First-principles data

HSE06 run on orthorhombic ordered Ba0.25Sr0.75O in Amm2, #38 (remark: doubtful: the cell and its end members may not have kept one structure) finished: energy of mixing ΔE_mix (reference states: BaO and SrO, both in space group P42/mnm) = 7.830 meV/atom